{"formula": "Fe5Rh", "case": "(100)-cut slab, about 13 Å thick, with Ni for the outermost Fe", "xc": "HSE06", "calculated VBM–CBM gap [eV]": 0.00}
{"formula": "Ba3ZrTa2O9", "sg": "P4/mmm", "case": "sulfur at the oxygen position (site 2 of 4), 1 in 18", "xc": "MS-PBEl", "energy of substitution [eV]": 3.61}
{"formula": "MnFe3PtPd", "case": "(110)-cut slab, about 8 Å thick (on the ordered crystal's own axes)", "xc": "PBEsol", "remark": "doubtful", "calculated VBM–CBM gap [eV]": 0.00}
{"formula": "LaZnSi", "sg": "P6_3/mmc", "case": "lithium at the zinc position, 1 in 12", "xc": "MACE-MPA-0 (machine-learned potential)", "energy of substitution [eV]": 0.48}